Simulation summary

Within r²SCAN+rVV10, the band of the O-H stretch of OH bonded to Hf (one mode per cell) at the reacting site after the step O-HfCl3* + H2O → O-HfCl2(OH)* + HCl (earlier: HfCl4 binds at O-H and loses Cl as HCl) on α-cristobalite SiO2(101) with a single-silanol density of 4.9 nm⁻² (1.6 nm² supercell) (remark: the product may have lower forms) is found to have a mean internuclear distance r of the bonds taking part in the stretch of 0.963 angstrom and a Cartesian IFC between the bonded atoms in the bond direction of 49.5 eV/Å². Within rev-vdW-DF2, the band of the N-C stretch of CH3 bonded to N (mixed with the rock of CH3 bonded to N; N-C stretch of CH2 bonded to C and N; the higher in wavenumber of 2 such; one mode per cell) at the reacting site after the step Hf(NEtMe)4 → Hf(NEtMe)3* + NEtMe* on bare buckled-dimer Si(100)-p(2×2) surface (1.2 nm² supercell) (remark: the product may have lower forms) is found to have a mean internuclear distance r of the bonds taking part in the stretch of 1.450 angstrom.